1. rutile molybdenum dioxide, (110)-plane biaxial strain: +0.75%: DFT (r2SCAN) density of states within about 0.2 eV of the Fermi level 0.203 states/eV per atom, spin polarisation near the Fermi level 100 %, largest spin moment on one atom 1.396 μB, energy relative to the unstrained cell 2.455 meV/atom, mean in-plane stress, positive in tension 4.542 GPa
2. MnWC₂ [#194]: WC density of states within about 0.2 eV of the Fermi level 0.489 states/eV per atom
3. TaWMo4RhIr [Pmm2]: WC density of states within about 0.2 eV of the Fermi level 1.148 states/eV per atom
4. MnCoZn2 [I4/mmm], at 3 GPa: DFT (LDA) density of states within about 0.2 eV of the Fermi level 0.568 states/eV per atom, mean Fermi velocity 4.243 10⁵ m/s, spin polarisation near the Fermi level -31.67 %, largest spin moment on one atom 3.081 μB
5. Hf₅Ti₂N₃ [#166]: N12 density of states within about 0.2 eV of the Fermi level 0.683 states/eV per atom
6. V₂IrNi₂Si₄ [#156], +2% [0001] uniaxial strain, lateral dimensions fixed: rMS-RPBEl density of states within about 0.2 eV of the Fermi level 0.430 states/eV per atom, spin polarisation near the Fermi level 34.84 %, largest spin moment on one atom 0.781 μB
7. Cu2AuGaSe4 [I-42m], -2% biaxial strain in the (100) plane: DFT (LDA) (remark: doubtful: the average over energy may be far from the value at the Fermi level itself, and can even change the other way) density of states within about 0.2 eV of the Fermi level 0.590 states/eV per atom
8. Sc₂CrCo₃ [#166]: PBEsol+SOC density of states within about 0.2 eV of the Fermi level 0.829 states/eV per atom
9. Pb₂NbSnO₆ [#123]: AM05 (remark: doubtful) density of states within about 0.2 eV of the Fermi level 0.337 states/eV per atom
10. Ba₂HfTaO₆ [#123]: vdW-DF-C09 density of states within about 0.2 eV of the Fermi level 0.224 states/eV per atom
11. CoAgSn2 [P-3m1], on the lattice of CoCuSn2: vdW-DF density of states within about 0.2 eV of the Fermi level 0.675 states/eV per atom, mean Fermi velocity 5.304 10⁵ m/s
12. Hf₅N₄ [#166]: DFT-PBEsol density of states within about 0.2 eV of the Fermi level 0.464 states/eV per atom
13. TiPtNi2Si4 [Pm], -3% uniaxial strain along [001], other dimensions held: LAK density of states within about 0.2 eV of the Fermi level 0.489 states/eV per atom
14. 1T''-vanadium ditelluride [#12], sheared by +1.8% between the [100] and [010] axes: DFT (LDA) density of states within about 0.2 eV of the Fermi level 0.605 states/eV per atom
15. CeCo₂Al₃ [#191]: DFT (r2SCAN) (remark: doubtful) density of states within about 0.2 eV of the Fermi level 0.911 states/eV per atom, spin polarisation near the Fermi level -42.12 %, shear modulus (Hill average) 66.52 GPa, Young's modulus (Hill average) 164.7 GPa, elastic constant C11 171.7 GPa, elastic constant C12 70.69 GPa
16. BaPd₂Sb₂ [#139]: DFT-PBEsol density of states within about 0.2 eV of the Fermi level 0.409 states/eV per atom
17. CrRu₃ [#221]: vdW-DF-cx density of states within about 0.2 eV of the Fermi level 1.067 states/eV per atom, mean Fermi velocity 4.447 10⁵ m/s
18. YLuBi2 [P4/mmm]: DFT (LDA) density of states within about 0.2 eV of the Fermi level 0.140 states/eV per atom
19. Mg2HfPb [P4/mmm]: MS0 density of states within about 0.2 eV of the Fermi level 0.445 states/eV per atom, mean Fermi velocity 6.197 10⁵ m/s
20. RuCu₃Al₃ [#160]: optPBE-vdW density of states within about 0.2 eV of the Fermi level 0.549 states/eV per atom
21. TiTlBr6 [R-3]: DFT-PBEsol density of states within about 0.2 eV of the Fermi level 0.433 states/eV per atom, shear modulus (Hill average) 10.45 GPa, Young's modulus (Hill average) 26.41 GPa, elastic constant C11 30.76 GPa, elastic constant C12 9.04 GPa, elastic constant C13 13.21 GPa
22. Sc₃GaO [#221]: hybrid DFT (HSE06) density of states within about 0.2 eV of the Fermi level 0.479 states/eV per atom
23. NiCo₆Ge [#187], (0001)-plane biaxial strain: +0.75%: DFT (r2SCAN) density of states within about 0.2 eV of the Fermi level 0.783 states/eV per atom, spin polarisation near the Fermi level -60.26 %, largest spin moment on one atom 1.829 μB, energy relative to the unstrained cell 1.517 meV/atom, mean in-plane stress, positive in tension 3.070 GPa
24. hcp chromium: DFT-PBEsol density of states within about 0.2 eV of the Fermi level 1.520 states/eV per atom, mean Fermi velocity 3.300 10⁵ m/s, energy relative to the bcc structure 419.6 meV/atom
25. Pd₃In [#221]: vdW-DF3-opt1 density of states within about 0.2 eV of the Fermi level 0.827 states/eV per atom, mean Fermi velocity 3.492 10⁵ m/s
26. Si₂CGe [#12]: DFT (LDA) (remark: doubtful: a label or description may not fit the structure that was computed) density of states within about 0.2 eV of the Fermi level 0.269 states/eV per atom
27. ZrNi3Ge2Si2 [Pm]: DFT (r2SCAN) density of states within about 0.2 eV of the Fermi level 0.368 states/eV per atom
28. VZnGa2 [I-4m2], +2.4% uniaxial strain along [001], other dimensions held: vdW-DF3-opt2 density of states within about 0.2 eV of the Fermi level 0.474 states/eV per atom, mean Fermi velocity 3.782 10⁵ m/s, energy relative to the unstrained cell 5.196 meV/atom, uniaxial stress, positive in tension 4.731 GPa
29. MnFe₃Co₂ [#6]: DFT (r2SCAN) density of states within about 0.2 eV of the Fermi level 0.521 states/eV per atom, spin polarisation near the Fermi level -47.71 %, largest spin moment on one atom 3.450 μB
30. TaCo2 [Fd-3m]: optB88-vdW density of states within about 0.2 eV of the Fermi level 1.503 states/eV per atom, spin polarisation near the Fermi level -5.67 %, largest spin moment on one atom 0.130 μB
31. AgCo₇ [#187]: HISS density of states within about 0.2 eV of the Fermi level 0.261 states/eV per atom, spin polarisation near the Fermi level -25.53 %, largest spin moment on one atom 2.189 μB
32. TiIrCu₄ [#216], (001)-plane biaxial strain: +2.4%: hybrid DFT (HSE06) density of states within about 0.2 eV of the Fermi level 0.646 states/eV per atom, energy relative to the unstrained cell 13.21 meV/atom, mean in-plane stress, positive in tension 6.539 GPa